Ac<sub>3</sub>BiSn<sub>4</sub>O<sub>14</sub> (R-3m, no. 166); DFT-r2SCAN; hole effective mass m<sub>h</sub>* in the (001) plane 3.2 m_e; c-axis hole mass m<sub>h</sub>,c 2.7 m_e
InAlMoO<sub>6</sub> (P4<sub>2</sub>nm, no. 102); DFT-r2SCAN; hole effective mass m<sub>h</sub>* in the (001) plane 1.7 m_e; c-axis hole mass m<sub>h</sub>,c 2.4 m_e